First-principles data

Compound & System & Method & Shortest Al-Al distance in the cluster [Å] & Shortest distance to a surface F atom [Å] & sum of the Bader charges of the cluster atoms [e] & Cluster-projected net spin moment, Hirshfeld scheme [Bohr magnetons] & Metal–support adhesion energy of the whole cluster, with the free cluster held in its adsorbed shape (positive if bound) [eV] \\
\hline
Al_3 on the (101) surface of α-cristobalite SiO$_{2}$ bearing 4.9 F atoms per nm² & energetically best arrangement flat on the substrate & r²SCAN+rVV10 & 2.50 & 3.49 & 0.12 & 0.9 & 0.34 \\